[PET-OMat-S (machine-learned potential)] PtNi7Si8 [Cm]: formation energy per atom = -0.49 eV per atom
[DFT (LDA)] Bi6O8S [R-3] (remark: doubtful: it includes the strain energy of another functional's geometry): formation energy per atom = -1.40 eV per atom
[DFT (PBEsol)] PdNi2Cu2In [P3m1]: formation energy per atom = -0.06 eV per atom
[PET-OMat-S (machine-learned potential)] ScCu4P2 [P4_2/mnm]: formation energy per atom = -0.50 eV per atom